DFT results

rhombohedral Zn$_8$Mg$_3$Ca [#160] | r2SCAN | Ca 3d PDOS at E$_F$ (states/eV/Ca atom) 0.53 | Zn 3d PDOS at E$_F$ (states/eV/Zn atom) 0.007
orthorhombic In$_6$Ni$_3$Pr [#59] | r2SCAN | Pr 5d PDOS at E$_F$ (states/eV/Pr atom) 0.72 | Ni 3d PDOS at E$_F$ (states/eV/Ni atom) 0.50 | In 5s PDOS at E$_F$ (states/eV/In atom) 0.051 | In 5p PDOS at E$_F$ (states/eV/In atom) 0.24